Computed values

crystal & symmetry & system & measured & method & remark & result \\
\hline
Mg$_2$CdZnTe$_4$ & Pmm2 & - & - & r2SCAN+D3(BJ)-ATM & - & hole conductivity effective mass (directional harmonic mean) 0.338 m0 \\
chalcopyrite CdSnSb$_2$ & - & (100) plane strained biaxially by +2.4%, remaining dimensions unchanged & - & r²SCAN & - & E(ε) − E(0) 11.15 meV atom⁻¹; mean in-plane normal stress in the tension-positive convention 2.010 GPa \\
Ir$_3$Au & R-3m & (0001)-plane biaxial strain: -1% & - & TASK & - & mean density of states in a window of roughly ±0.2 eV centred on E$_F$ 0.835 states/eV per atom; average v$_F$ 5.768 10⁵ m/s \\
Ge$_4$As$_7$N & R3 & - & - & PET-OMat-S (machine-learned potential) & - & ΔH$_f$ 0.22 eV atom⁻¹ \\
FrScS$_2$ & P6$_3$/mmc & at the lattice parameters of FrScSe$_2$ & - & HSE06 & - & softest optical mode frequency at q = 0 (negative if unstable) 27.09 1/cm \\
TiNbAl$_2$ & P4/mmm & - & - & PBEsol & - & electron-phonon resistivity at 300 K 20.5 micro-ohm cm \\
AgTaCl6 & R-3 & +1.5% biaxial strain in the (0001) plane, other dimensions held & - & BEEF-vdW & - & E(ε) − E(0) 0.607 meV atom⁻¹; mean in-plane normal stress in the tension-positive convention 0.494 GPa \\
Mg$_2$CdTeO$_6$ & R3 & - & - & r²SCAN & - & m$_e$* 0.35 m0 \\
NbMo$_2$C & Cmcm & - & - & HSE06 & without LO-TO splitting & maximum zone-center phonon frequency (no LO-TO splitting) 514 1/cm \\
CaBe & Pmma & - & - & LDA & - & mean density of states in a window of roughly ±0.4 eV centred on E$_F$ 0.790 states/eV per atom \\
Mg2OS & Pmmn & +1.6% biaxial strain in the (001) plane & - & r2SCAN+D3(BJ) & - & atomic volume 13.8 A^3/atom \\
Mo$_5$Si & Cmmm & - & - & WC & doubtful: it includes the strain energy of another functional's geometry & ΔH$_f$ -0.07 eV atom⁻¹ \\
ZnGeS2 & P3m1 & - & - & rev-vdW-DF2 & - & hole conductivity effective mass (directional harmonic mean) 0.735 m0; G$_{Hill}$ 28.74 GPa; E$_{VRH}$ 73.73 GPa; elastic constant C$_{11}$ 111.1 GPa; elastic constant C$_{12}$ 39.16 GPa \\
rutile SnO2 & P42/mnm & - & bulk modulus 212.3 GPa (rutile) & PET-OMAD-S (machine-learned potential) & - & bulk modulus B 182 GPa \\
Ge$_2$InSbSe$_5$ & R3m & - & - & rVV10 & - & bulk modulus B 36 GPa \\
GeSi3 & P-6m2 & - & - & HSE06 & - & atomic volume 20.7 A^3/atom \\
CaAl2Se4 & I422 & - & - & r²SCAN & - & theoretical band gap 3.32 eV \\
PbSi$_2$CGe$_2$ & P3m1 & (11-20)-plane biaxial strain: +3% & - & PET-OMat-S (machine-learned potential) & - & softest optical mode frequency at q = 0 (negative if unstable) 57.38 1/cm \\
Zr2TiTe6 & C2/m & - & - & rev-vdW-DF2 & - & atomic volume 30.0 A^3/atom \\
Cu$_2$GaScTe$_4$ & I-4 & - & - & GW (G0W0 from r2SCAN) & - & theoretical band gap 1.29 eV \\
In$_3$Al$_2$AsSb$_4$ & R3m & - & - & PET-OMat-S (machine-learned potential) & - & ΔH$_f$ -0.14 eV atom⁻¹ \\
ordered In$_{0.8}$Al$_{0.2}$As & I-4m2 & - & - & MACE-MPA-0+D3(BJ) (machine-learned potential) & - & bulk modulus B 62 GPa \\
NbZr$_3$C$_4$ & Pmmm & - & - & MACE-MPA-0 (machine-learned potential) & - & ΔH$_f$ -0.81 eV atom⁻¹ \\
Rb$_2$In$_2$SiGe$_3$O$_{12}$ & P1 & at the lattice parameters of K$_2$In$_2$SiGe$_3$O$_{12}$ & - & HISS+SOC & - & theoretical band gap 5.82 eV \\
CaAgCuSi$_2$ & I-4m2 & pressurized to 1.5 GPa & - & HISS & - & atomic volume 17.5 A^3/atom \\
Y$_3$Ag$_2$ & Cmmm & - & - & PET-OMAD-S (machine-learned potential) & - & atomic volume 25.4 A^3/atom \\
NbMoCN & R3m & at the lattice parameters of NbZrCN & - & PET-OMat-S (machine-learned potential) & - & softest optical mode frequency at q = 0 (negative if unstable) 122.3 1/cm \\
A15 V$_3$Sn & - & uniaxially strained by -0.5% along [110] & unstrained V3Sn (A15, Pm-3n): band gap 0 eV (a metal, no gap) & r²SCAN & - & theoretical band gap 0.00 eV \\
MgCu$_2$SiSe$_4$ & I-42m & - & - & r²SCAN & - & hole conductivity effective mass (directional harmonic mean) 0.441 m0 \\
KSrBi & P4/nmm & - & - & r²SCAN & - & atomic volume 46.1 A^3/atom \\
NaSbSe$_2$ & R-3m & (11-20) plane strained biaxially by +1.5%, remaining dimensions unchanged & - & HSE06 & - & mean nearest-neighbour (NN) spacing 2.936 Å; minimum first-shell coordination distance d$_{min}$ of Na 3.075 Å; largest Na–ligand distance in the first coordination shell 3.107 Å \\
Sr2Mn2OSe2F2 & I4/mmm & - & - & r2SCAN+rVV10 & - & magnetic moment per atom 0.00 μB/atom \\